Calculated properties

According to r2SCAN on HSE06 geometries, an Al–Be defect pair (Al_Ga–Be_Ga) in GaN (gallium nitride) (charge 0, spin 1/2, about Cs symmetry, nucleus: N with 1 Al at 1.90 Å and 3 Ga at 1.96 Å, 2.91 Å from the atom with the most spin) (remark: in a test radical the isotropic part was over 25% off the all-electron value) has an isotropic ¹⁴N hyperfine coupling a of 4.87 MHz and an axial ¹⁴N hyperfine coupling b (A∥ = a + 2b) of 2.66 MHz.
At the PBEsol on HSE06 geometries level, a Mg–Mg defect pair (Mg_B–Mg_B) in zinc-blende boron nitride (charge -1, spin 1/2, about C2v symmetry, nucleus: N with 2 B at 1.46 Å and 2 Mg at 1.86 Å, with the most spin) shows an isotropic ¹⁴N hyperfine coupling a of 8.74 MHz, an axial ¹⁴N hyperfine coupling b (A∥ = a + 2b) of 20.9 MHz and a net spin on the atom (in its Voronoi cell) of 0.385 electrons.
At the r2SCAN on HSE06 geometries level, a Ca–vacancy defect pair (Ca_Al–V_N) in AlN (aluminum nitride) (charge +1, spin 1/2, about Cs symmetry, nucleus: N with 4 Al at 1.82 to 1.90 Å, 1.82 Å from the atom with the most spin, mean of 2 alike) (remark: in a test radical the isotropic part was over 25% off the all-electron value) shows an isotropic ¹⁴N hyperfine coupling a of 7.43 MHz and an axial ¹⁴N hyperfine coupling b (A∥ = a + 2b) of 1.81 MHz.